* Zr3Au4Zn4 [Immm]: r2SCAN Im ε_inter at ħω = 0.5 eV 83, Im ε_inter at ħω = 0.75 eV 53, Im ε_inter at ħω = 1 eV 38, Im ε_inter at ħω = 1.25 eV 25, Im ε_inter at ħω = 1.5 eV 24, Im ε_inter at ħω = 2 eV 20
* Ga2Zn2Sr [No. 139]: r2SCAN Im ε_inter at ħω = 0.5 eV 33, Im ε_inter at ħω = 0.75 eV 20, Im ε_inter at ħω = 1 eV 13, Im ε_inter at ħω = 1.25 eV 13, Im ε_inter at ħω = 1.5 eV 14, Im ε_inter at ħω = 2 eV 12
* ordered Hf0.5Zr0.5NbGe [No. 107]: r2SCAN Im ε_inter at ħω = 0.5 eV 37, Im ε_inter at ħω = 0.75 eV 36, Im ε_inter at ħω = 1 eV 35, Im ε_inter at ħω = 1.25 eV 28, Im ε_inter at ħω = 1.5 eV 26, Im ε_inter at ħω = 2 eV 25
* Ir3ErB2 [No. 191]: r2SCAN Im ε_inter at ħω = 3 eV 18, Im ε_inter at ħω = 5 eV 9.7
* Al3CuCa4 [No. 25]: r2SCAN Im ε_inter at ħω = 3 eV 4.3, Im ε_inter at ħω = 5 eV 4.8
* Mg6ScCa [No. 187]: r2SCAN Im ε_inter at ħω = 3 eV 7.4, Im ε_inter at ħω = 5 eV 2.7
* Ag3Pd4Te [No. 139]: r2SCAN Im ε_inter at ħω = 0.5 eV 37, Im ε_inter at ħω = 0.75 eV 31, Im ε_inter at ħω = 1 eV 37, Im ε_inter at ħω = 1.25 eV 26, Im ε_inter at ħω = 1.5 eV 25, Im ε_inter at ħω = 2 eV 17
* Ga4PtRh [No. 123]: r2SCAN Im ε_inter at ħω = 0.5 eV 41, Im ε_inter at ħω = 0.75 eV 31, Im ε_inter at ħω = 1 eV 24, Im ε_inter at ħω = 1.25 eV 17, Im ε_inter at ħω = 1.5 eV 10, Im ε_inter at ħω = 2 eV 4.6
* ZrTi2H4 [Fd-3m]: r2SCAN Im ε_inter at ħω = 0.5 eV 26, Im ε_inter at ħω = 0.75 eV 35, Im ε_inter at ħω = 1 eV 48, Im ε_inter at ħω = 1.25 eV 49, Im ε_inter at ħω = 1.5 eV 50, Im ε_inter at ħω = 2 eV 18
* Ir3Y2Ge4 [No. 64]: r2SCAN Im ε_inter at ħω = 0.5 eV 47, Im ε_inter at ħω = 0.75 eV 36, Im ε_inter at ħω = 1 eV 31, Im ε_inter at ħω = 1.25 eV 24, Im ε_inter at ħω = 1.5 eV 20, Im ε_inter at ħω = 2 eV 14
* Al3Sc2Ge [No. 166]: r2SCAN Im ε_inter at ħω = 0.5 eV 45, Im ε_inter at ħω = 0.75 eV 36, Im ε_inter at ħω = 1 eV 36, Im ε_inter at ħω = 1.25 eV 35, Im ε_inter at ħω = 1.5 eV 38, Im ε_inter at ħω = 2 eV 35
* Al6Tc [No. 63]: r2SCAN Im ε_inter at ħω = 0.5 eV 35, Im ε_inter at ħω = 0.75 eV 25, Im ε_inter at ħω = 1 eV 21, Im ε_inter at ħω = 1.25 eV 24, Im ε_inter at ħω = 1.5 eV 25, Im ε_inter at ħω = 2 eV 30
* ZnIr2Hf3 [No. 65]: r2SCAN Im ε_inter at ħω = 3 eV 12, Im ε_inter at ħω = 5 eV 13
* InAgScLi [No. 216]: r2SCAN Im ε_inter at ħω = 0.5 eV 0.51, Im ε_inter at ħω = 0.75 eV 20, Im ε_inter at ħω = 1 eV 22, Im ε_inter at ħω = 1.25 eV 19, Im ε_inter at ħω = 1.5 eV 22, Im ε_inter at ħω = 2 eV 19
* In3Te4 [P-43m]: r2SCAN+rVV10 Im ε_inter at ħω = 0.5 eV 5.1, Im ε_inter at ħω = 0.75 eV 0.02, Im ε_inter at ħω = 1 eV 1.8, Im ε_inter at ħω = 1.25 eV 2.7, Im ε_inter at ħω = 1.5 eV 0.81, Im ε_inter at ħω = 2 eV 0.09
* Ag7Mg2 [No. 63]: r2SCAN Im ε_inter at ħω = 3 eV 2.0, Im ε_inter at ħω = 5 eV 3.2